First-principles data

Within r2SCAN+SOC, a Hf atom occupying a Zr lattice site (Hf_Zr) (site 2 of 2) in Zr₄AuC₂As (P6̄m2) (1/16 substitution) (remark: doubtful: it includes the strain energy of another functional's geometry) is found to have a substitutional energy of 0.0 eV.
Within SG4, the BaAg₂InSn (100) surface (Imm2) (t_film = 9.4 Å) is found to have a workfunction of 3.0 eV.
Within r2SCAN, a neutral missing Al atom (v_Al) (next to 2 Al and 3 Ni) in Y₃NiAl₃ (P1̄) (28-atom simulation cell, with respect to the elemental phases) is found to have an E_f of 2.3 eV.
Within r2SCAN, CsRbSrSn₂S₄ (Cm) is found to have an atomic volume of 32 A^3/atom.
Within r2SCAN, Pb substituting for Ba (4-fold site) in LiBa2ReN4 (P21/m) (1 in 8) is found to have a unit-cell edge length a of 6.576 Å, a lattice constant b of 6.008 Å, a lattice constant c of 7.386 Å, a ⟨dNN⟩ (dopant site, 4-fold coordination) of 2.598 Å and a relative change in volume per atom of -0.667 %.
Within HISS, H substituting for O (next to 2 Cu) in Sr2CuO3 (Immm) (6.67% H) is found to have an electronic DOS in a window of about ±0.4 eV centered on the Fermi energy of 0.022 states/eV per atom.
Within MACE-MPA-0 (machine-learned potential), neutral Si on the Ge site (Si_Ge) in Ti₃TaGe₂Si₆ (C222) (24-atom simulation cell, with respect to the elemental phases) is found to have an E_f of -0.4 eV.
A neutral missing Rh atom (v_Rh) in HfRh₂Ga (I4/mmm) (32-atom simulation cell, with respect to the elemental phases) was studied in r2SCAN, where its E_f equals 2.3 eV.
Within LDA, the TlCdSbBr₆ (112̄0) surface (P312) (t_film = 14.3 Å) is found to have an E_vac − E_CBM of 3.9 eV.
Mg4Sc5Rh (P4/mmm) was studied in PBEsol, where its softest optical mode frequency at q = 0 (negative if unstable) equals 54.41 cm^-1.
A Ta atom occupying a Nb lattice site (Ta_Nb) (15-fold site) in Nb₆Zn₇ (R3̄m) (1/24 substitution) was studied in r2SCAN, where its electronic DOS in a window of about ±0.4 eV centered on the Fermi energy equals 0.601 states/eV per atom.
Within PBEsol, Mg₃Y₄Ru₂ (P2/m) is found to have an electronic DOS in a window of about ±0.2 eV centered on the Fermi energy of 0.834 states/eV per atom, a GH of 22.11 GPa, a Young's modulus (Voigt–Reuss–Hill average) of 57.88 GPa, a polycrystalline Poisson's ratio ν (Hill average) of 0.309, a polycrystalline longitudinal elastic wave velocity vl of 4.082 km s⁻¹ and a polycrystalline transverse sound velocity of 2.148 km s⁻¹.